## Ta substituting for Al at the Σ3 (111)[1-10] symmetric tilt grain boundary in CsCl-type RhAl, substituting on the most compressed Al site, one solute atom per 0.61 nm²
r2SCAN meta-GGA results
remark: not checked against measurements
segregation energy from a substitutional site in bulk RhAl (negative if bound): -0.43 eV